Crystal & Space group & Case & Functional & Remark & Fermi contact term for ⁶⁹Ga [MHz] & Axial hyperfine coupling constant b of ⁶⁹Ga (with A∥ = a + 2b) [MHz] \\
\hline
wurtzite GaN & P63mc & vacancy of Ga next to a vacancy of N, charge +2, spin 1, about Cs symmetry, nucleus: Ga with 4 N at 1.89 to 1.98 Å, 3.29 Å from the atom with the most spin, mean of 2 alike & HSE06 & the isotropic part lacks core polarization & -10.4 & 0.30 \\
InGaZnO$_4$ (indium gallium zinc oxide) & P2/m, #10 & point defect Zn$_{Ga}$, Ga and Zn ordered in rows, charge +1, spin 1, about Cs symmetry, nucleus: Ga with 5 O at 1.85 to 2.15 Å, 1.93 Å from the atom with the most spin, mean of 2 alike & HSE06 & the isotropic part lacks core polarization & -33.5 & 0.48 \\
beta-Ga2O3 & C2/m & Co on Ga's site, charge -1, spin 3/2, on the Ga site with 6 O at a mean 2.00 Å, about Cs symmetry, nucleus: Ga with 4 O at 1.84 Å, 3.26 Å from the atom with the most spin & PBEsol on HSE06 geometries & the isotropic part lacks core polarization & 1.17 & 0.50 \\